DFT results

With optB88-vdW on rev-vdW-DF2 geometries, we obtain for an ordered monolayer of the phosphonic acid C11H25O4P (R-PO(OH)2 → RPO3H* + H*, R = 11-hydroxyundecyl, H* on a surface anion) on bare anatase TiO2(101) slab (5.17 molecules per nm², 2 per cell) (remark: this kind of calculation missed its lab check; such changes were mostly too negative; protons moved, so the layer isn't quite the equation's product) a coating-induced vacuum level shift without band bending of -0.80 eV.
Calculations on SnO2 (P42/mnm) with H on 3.12% of the O sites (1.7×10²¹ cm⁻³) (periodic array of neutral dopants, at the undoped r2SCAN lattice, no spin-orbit coupling) with DFT (r2SCAN) (remark: the same calculation in HSE06 missed its lab check) yield a c-axis electron conductivity mass of the pristine host under equivalent rigid-band n-type doping of 0.399 m_0 and a m*_opt ⊥ c (undoped host, rigid bands, same n) of 0.489 m_0.
Calculations on the reaction O-Hf(NEt2)3* + H2S → O-Hf(NEt2)2(SH)* + HNEt2 (co-reactant's ligand exchange; following O-H* + Hf(NEt2)4 → O-Hf(NEt2)3* + HNEt2; the grafted Hf is bonded to one O and one OH of the surface) on α-cristobalite SiO2(101) with 4.9 single silanols per nm² (1.63 nm² cell) with transition-state theory on r²SCAN+rVV10 (remark: this method missed its lab check on barriers; a higher saddle may lie on the way; a lower path may exist) yield a log10 of the rate in s⁻¹ per unoccupied site for gas-phase reactant at 1 Torr crossing the barrier at 100 °C of -2.1, a log10 of the rate in s⁻¹ per unoccupied site for gas-phase reactant at 1 Torr crossing the barrier at 200 °C of -1.0, a log10 of the rate in s⁻¹ per unoccupied site for gas-phase reactant at 1 Torr crossing the barrier at 300 °C of -0.3, a log10 of the rate in s⁻¹ per unoccupied site for gas-phase reactant at 1 Torr crossing the barrier at 400 °C of 0.2, a log10 of the surface reaction rate constant in s⁻¹, starting from the adsorbed state, at 100 °C of 2.6 and a log10 of the surface reaction rate constant in s⁻¹, starting from the adsorbed state, at 200 °C of 4.8.
With harmonic transition-state theory on RPBE//rev-vdW-DF2, we obtain for MoF2(ads) → MoF(ads) + F(ads) on hexagonal MoSi2(10-11) (Si termination) (remark: the saddle has no imaginary mode on a rigid slab; the surface itself rearranges; the saddle is mainly another motion than the bond's breaking) a decadic logarithm of the forward rate coefficient in s⁻¹ at 200 °C of 8.6, a decadic logarithm of the forward rate coefficient in s⁻¹ at 300 °C of 9.4, a decadic logarithm of the forward rate coefficient in s⁻¹ at 400 °C of 9.9 and a log₁₀(k_−1/s⁻¹), reverse step, per site with θ = 1 for each reacting adsorbate, T = 300 °C of 3.7.
Calculations on a nearest-neighbor Vac_C–B_Si pair in 4H-SiC (4H polytype, charge 0, spin 1/2, on the hexagonal site of C and the quasi-cubic site of Si, about Cs symmetry, nucleus: C with 4 Si at 1.88 to 1.89 Å, 4.83 Å from the atom with the most spin, mean of 2 alike) with DD-PBE0 on HSE06 geometries yield a ¹³C isotropic hyperfine parameter a_iso of 25.2 MHz, a ¹³C anisotropic hyperfine parameter b (A∥ = a + 2b) of 2.76 MHz and a spin density integrated over the atom's Voronoi cell of 0.032 electrons.
With r²SCAN on r²SCAN+rVV10 geometries, we obtain for the 2H polytype of MoSe2 (P63/mmc) with arsenic replacing 6.25% of the selenium (2.0×10²¹ dopant atoms per cm³) (bulk layered crystal, periodic array of neutral dopants, at the undoped r2SCAN+rVV10 lattice, no spin-orbit coupling) (remark: not checked against measurements) an E_VBM − E_F (pristine host, rigid bands, equal hole concentration) of 0.466 eV and a rigid-band density of states at the Fermi level of the undoped host at the same hole concentration of 1.3e+22 per eV per cm³.
Calculations on gaseous MgCl(NHtBu)⁺ (doublet, cation of: (tert-butylamido)chloromagnesium) with ωB97X-D3(BJ) yield a ZPE correction of 3.776 eV.
Calculations on a single Rh adatom on Rh(111) with Si in a quarter of its top layer with r²SCAN+rVV10 (remark: not checked against measurements; the slab's magnetism may be an artefact; the added element's arrangement is assumed) yield an E_d (hopping, easiest direction) of 1.067 eV.
With transition-state theory on RPBE//r²SCAN+rVV10, we obtain for the reaction CH2* → CH* + H* (decomposition of an adsorbed fragment; the group's H moves to a surface Si atom that is two bonds from its site) bridging the two atoms of one dimer (Si and Si) on otherwise clean Si0.5Ge0.5(001)-2×1, strained to the lattice of Si (−2.0%) (2.36 nm² cell) (remark: r2SCAN+rVV10 missed its lab check on barriers; one random arrangement of the alloy) a decadic logarithm of the kinetic constant for passing over the barrier, k in s⁻¹, at 400 °C of -2.2, a decadic logarithm of the kinetic constant for passing over the barrier, k in s⁻¹, at 600 °C of 1.4, a decadic logarithm of the kinetic constant for passing over the barrier, k in s⁻¹, at 800 °C of 3.6 and a decadic logarithm of the kinetic constant for passing over the barrier, k in s⁻¹, at 1000 °C of 5.2.
Calculations on the first transition state in the aqueous cleavage of the Si-N bond of Si(NHSiH3)3-NH2 (a cluster model of silicon nitride) by HCl (3 further explicit waters, etchant at 1 mol/L, its parts already together, associative path; at this point: Si-Cl forms) with ωB97M-V/SMD//B3LYP-D4 yield a Wiberg bond order between the central Si and the leaving N of 0.50, a partial charge on the central Si from IAO population analysis of 1.69 e, an IAO atomic charge on the departing N atom of -0.76 e and a Si-Cl Wiberg bond order (forming bond) of 0.22.
Calculations on a single Ir adatom at an Ni-substituted A-type step of Ir(111), with every second edge atom replaced by Ni with DFT (PBEsol) (remark: the same calculation in r2SCAN+rVV10 missed its lab check on barriers; the adatom is metastable, as it's lower once it enters or rearranges the surface; the added element's arrangement is assumed) yield a terrace hopping barrier, upper terrace of 0.556 eV, a hopping activation energy along the base of the step of 1.438 eV, an energy barrier for an adatom at the upper step edge to hop down to the lower terrace of 0.878 eV, an ESB for a descending hop (descent transition state relative to terrace transition state) of 0.269 eV, an interlayer diffusion barrier by the exchange (push-out) mechanism, from the upper step edge of 0.201 eV and a step-edge (Ehrlich–Schwoebel) barrier for interlayer exchange, descent saddle minus terrace saddle of -0.409 eV.
With ωB97M-V without VV10//ωB97X-D3(BJ), we obtain for gaseous SnF (name: tin monofluoride) (remark: not checked against measurements) an electronic contribution to the mean static polarizability of 7.00 Å^3.
With r²SCAN+rVV10, we obtain for the reaction CoCp2 → C10H9Co* + H* (by C-H scission; CoCp2 = bis(cyclopentadienyl)cobalt) at a full inhibitor layer of aniline (bound by aniline → C6H6N* + ½ H2; 2.0 per nm²), less one molecule per cell, on clean Co(0001) surface (1.47 nm² cell) (remark: an unconfirmed saddle) a transition-state Bader charge of the reacting Co atom of 0.03 e, a transition-state Bader charge of the reacting C atom of -0.20 e and a transition-state Bader charge of the reacting H atom of -0.05 e.
Calculations on polar orthorhombic (Pca21) Hf0.5Zr0.5O2 with Be on 6.25% of the cation sites and compensating vacancies on 3.12% of the O sites (stress-free, one quasi-random Hf15Zr15Be2O62 cell) with DFT (LDA) yield an average low-frequency dielectric constant at constant strain of 23.4, a static dielectric tensor component ε_11 at fixed strain, with 1 along the long axis a of 19.6, a clamped static relative permittivity along b of 24.0 and a static k value along the polar c axis at fixed strain of 26.5.
With LAK + Landauer transport, we obtain for W at the Σ11 (113)[1-10] symmetric tilt grain boundary in fcc Cu (substituting for Cu, 3.14 solute atoms per nm²) (remark: the same calculation in r2SCAN missed its lab check on pure metals' clean boundaries; may not be converged) an additional specific resistance due to the solute of 1.02 fΩ m², a resistance–area product (RA) of 1.09 fΩ m², an electron reflection coefficient R (mean) of 55.1 % and a Landauer conductance per unit area of 0.5075 ×10¹⁵ S/m².
With r²SCAN+rVV10, we obtain for Rh2 on θ-TaN(0001) terminated by a full NH layer in place of the next N (lowest form found, unreacted with the surface) (remark: this method missed its lab check; rests on an intact structure that is metastable against reacting with the surface; the program warned about an electronic state; the slab's magnetism may be an artefact; an idealized termination) a cluster binding energy per atom vs. separated adatoms on the surface (positive = bound) of 0.36 eV, an E_detach (one atom to an isolated adatom) of 0.72 eV, an excess energy per atom relative to the bulk metal of 3.61 eV and an average binding energy per atom of the supported cluster, free-atom reference (positive = bound) of 2.18 eV.
Calculations on cleavage on the (211) plane of CaF2 in Fm-3m (fluorite-type structure, cut between atomic planes 1.11 Å apart, with Ca and F outermost on both sides) with DFT (r2SCAN) (remark: on a k-mesh that may miss the band edges) yield a computed bandgap at a rigid opening displacement of 0.15 Å of 7.98 eV, a computed bandgap at a rigid opening displacement of 0.3 Å of 7.80 eV, a computed bandgap at a rigid opening displacement of 0.45 Å of 7.55 eV, a computed bandgap at a rigid opening displacement of 0.6 Å of 7.27 eV, a computed bandgap at a rigid opening displacement of 0.8 Å of 6.88 eV and a computed bandgap at a rigid opening displacement of 1.05 Å of 6.39 eV.
With ωB97X-D3(BJ), we obtain for gaseous WF⁻ (quintet, anion of: tungsten monofluoride) a ZPE correction of 0.033 eV and a harmonic frequency of 534 cm^-1.
Calculations on the bond scission of adsorbed OBO that gives BO* and O* on ruthenium (10-15) with RPBE//rev-vdW-DF2 yield an E_TS − E_IS, with the adsorbed reactant as initial state of 1.05 eV.
Calculations on the ligand transfer O* + SOCl2 → O-SOCl* + Cl*, which hands Cl to a top Mo atom (originally bonded to 6 O) on bare alpha-MoO3(010) (1.29 nm² cell) with HSE06-D3(BJ)//r²SCAN+rVV10 (remark: not checked against measurements; the slab may be too thin) yield an E_ads of the reactant prior to reaction (more negative = stronger binding) of -0.32 eV and an energy of the product relative to the separated reactants of 1.43 eV.
Calculations on the point defect P_O in alpha-Ga2O3 in R-3c, no. 167 with hybrid DFT (HSE06) (remark: not checked against measurements) yield a maximum stable charge state of 7 e and a lowest thermodynamically stable charge state of -1 e.
With r²SCAN + Kubo-Greenwood on PBEsol geometries, we obtain for amorphous-phase Ni5Al3 (melt-quenched, atoms at rest) (remark: this method missed its lab check on glasses; a learned potential made the glass) a ρ(T → 0) of 90.3 uOhm cm.
Calculations on gaseous IrMe(CO)2⁻ (doublet, anion of: dicarbonyl(methyl)iridium) with ωB97X-D3(BJ) yield a length of the shortest bond between central Ir and ligand C of 1.824 Å, a longest centre–ligand distance r_max(Ir–C) of 2.148 Å, a min ∠C-Ir-C of 98 ° and a widest C–Ir–C angle of 161 °.
With r²SCAN-D4//ωB97X-D3(BJ), we obtain for gaseous InMe2(CH2SiMe3) (name: dimethyl(trimethylsilylmethyl)indium) (remark: not checked against measurements) an IE_v of 8.11 eV, an ionization energy (adiabatic) of 7.39 eV, an adiabatic electron affinity of 0.53 eV and an anion vertical detachment energy of 1.19 eV.